Calculated properties

| Compound | Functional | Result |
|---|---|---|
| Cl-terminated Si-face 3C-SiC(111) | PBEsol | grafting energy -0.357 eV per site |
| silicon (111) surface strained by +0.7% with SH groups on two thirds of its sites and hydrogen on the rest | VASP (PBE) | grafting energy -0.248 eV per site; ionisation potential 4.99 eV; electron affinity 4.46 eV |